First-principles data

Q: What does r2SCAN give for GaIn₂Sc₃N₆ (space group P2/m, no. 10) (remark: doubtful: it includes the strain energy of another functional's geometry)?
A: The mixing enthalpy with respect to P2/m ScInN₂ and P2/m ScGaN₂ is 26.10 meV atom⁻¹.